Q: What does r2SCAN meta-GGA give for Fe2TaGe (Fm-3m)?
A: The avg. Bader charge (Fe) is -0.30 e, the avg. Bader charge (Ta) is 1.00 e and the avg. Bader charge (Ge) is -0.40 e.